Computed values

GW (G₀W₀@PBEsol) run on ordered Mg₀.₅Hg₀.₅S (space group R3m, #160), biaxially strained by -3.6% in the (0001) plane finished: calculated band gap = 1.5 eV